Computed values

PdKCsSi2 [P-6m2] / HSE06 (remark: doubtful) / hole mass (harmonic mean over directions): 0.562 m_e
Sn3HfO8 [C222], on the lattice of Sn3GeO8 / GGA-PBEsol / hole mass (harmonic mean over directions): 2.090 m_e
Ga2Al2InSb5 [Cc] / GGA-PBEsol / hole mass (harmonic mean over directions): 0.079 m_e / energy relative to the Imm2 order: -0.656 meV/atom
calcium fluosilicate (CaSiF6) [R-3] / HSE06 (remark: doubtful) / hole mass (harmonic mean over directions): 7.223 m_e
C5H3I2N [Fmm2], at a pressure of 1 GPa / rVV10 / hole mass (harmonic mean over directions): 0.857 m_e
Sn4H8N2S2 [C2/c] / rVV10 / hole mass (harmonic mean over directions): 2.110 m_e
BaCaSbH [P63mc] / GGA-PBEsol / hole mass (harmonic mean over directions): 1.341 m_e / shear modulus (Hill average): 13.57 GPa / Young's modulus (Hill average): 35.05 GPa / elastic constant C11: 49.19 GPa / elastic constant C12: 21.79 GPa
C15H15N3O2 [P-1] / rVV10 / hole mass (harmonic mean over directions): 2.790 m_e
zircon-type scandium(III) phosphate, uniaxial strain ∥ [100]: +2.4%, transverse dimensions constant / mBJ (remark: doubtful) / hole mass (harmonic mean over directions): 3.362 m_e
ordered MgSe0.2Te0.8 [I-4] / GLLB-SC / hole mass (harmonic mean over directions): 0.552 m_e
SnAg2Rb2Se4 [C222] / GGA-PBEsol / hole mass (harmonic mean over directions): 0.287 m_e / median energy of the optical transitions: 4.435 eV
AlKSe2 [I4/mcm] / PBEsol+D3(BJ) / hole mass (harmonic mean over directions): 0.736 m_e
TlBiS2 [R3m] / WC / hole mass (harmonic mean over directions): 0.245 m_e
LiH3NI [P2_1] / rev-vdW-DF2 (remark: doubtful) / hole mass (harmonic mean over directions): 1.068 m_e
CsRbBr2Cl4 [R-3m] / GGA-PBEsol / hole mass (harmonic mean over directions): 1.930 m_e / shear modulus (Hill average): 6.13 GPa / Young's modulus (Hill average): 15.85 GPa / elastic constant C11: 21.79 GPa / elastic constant C12: 9.75 GPa
Mg2PbCl6 [P-31m] / GGA-PBEsol (remark: doubtful) / hole mass (harmonic mean over directions): 1.279 m_e
WSnBa2S6 [Pmn2_1] / r²SCAN / hole mass (harmonic mean over directions): 0.901 m_e
C5H5NO [P4_12_12] / r2SCAN+D3(BJ) / hole mass (harmonic mean over directions): 3.645 m_e
HfAg3NaTe4 [P-43m], [001] axis strained uniaxially by +1.6% / GLLB-SC / hole mass (harmonic mean over directions): 0.542 m_e
TeAsI [P3m1] / vdW-DF3-opt1 / hole mass (harmonic mean over directions): 0.402 m_e / shear modulus (Hill average): 17.05 GPa / Young's modulus (Hill average): 42.38 GPa / elastic constant C11: 69.90 GPa / elastic constant C12: 18.37 GPa
MnB2GeO6 [R-3], spin-polarized, FM / r²SCAN (remark: doubtful) / hole mass (harmonic mean over directions): 3.354 m_e
β-CuCNS [R3m], uniaxial strain ∥ [11-20]: +1.6%, transverse dimensions constant / GGA-PBEsol / hole mass (harmonic mean over directions): 0.651 m_e / energy relative to the unstrained cell: 0.633 meV/atom / uniaxial stress, positive in tension: 0.941 GPa
Mg5SrTe6 [C2/m] / GGA-PBEsol / hole mass (harmonic mean over directions): 0.332 m_e
HfO2 [Pbca] / TPSS / hole mass (harmonic mean over directions): 1.714 m_e